First-principles data

atomic N on the Ru(10-10) surface, the most weakly bound atom of an adsorbed layer of 10.1 N atoms/nm² (7 per cell), with the others left on the surface, most stable site by rev-vdW-DF2 (remark: metastable, as a structure with two adatoms bonded lies lower) => h_N above the clean-surface top atomic plane 0.98 angstrom, closest nitrogen–ruthenium contact distance 1.86 angstrom, distance from N to its nearest N neighbor in the adlayer 2.79 angstrom, N Bader charge -0.75 e